Computed values

* amorphous In-Ga-Zn-O (In:Ga:Zn = 1:4:1), O atom (bonded to 1 In and 3 Ga; to 1 In and 2 Ga without the defect; 2.91 Å from the defect) at an O vacancy holding two H (charge 0; as two H on metals; the missing O was bonded to 3 Ga; nearest metals Ga at 1.8 Å, Ga at 2.0 Å, Ga at 2.4 Å, Ga at 2.8 Å and Zn at 3.2 Å): HSE06 on r2SCAN geometries (remark: such values missed their lab check; a learned potential made the glass) quadrupole coupling C_Q of ¹⁷O 5.17 MHz